PET-OMat-S (machine-learned potential) run on SiC (P-6m2) finished: energy relative to the R3m phase = 1317 meV per atom